| formula | symmetry | theory | density of states at the Fermi level with spin-orbit coupling [per eV per atom] |
|---|---|---|---|
| Hf₃Zr₇Ga₃Sb₃ | P6̄2m | r2SCAN | 0.48 |